a-SiO2 (4.1 OH/nm²), band of the Si-O stretch of OH bonded to Si (mixed with the motion of the slab's own bonds; the lower in wavenumber of 2 such; 4 modes per cell) at the reacting site before the step O-H* + SiMe3(NEt2) → O-SiMe2(NEt2)* + CH4, cell area 1.5 nm² by DFT (PBEsol) (remark: such values missed their lab check in r2SCAN+rVV10; one small patch, and a learned potential made the glass) → harmonic vibrational frequency (intensity-weighted average) 944 cm-1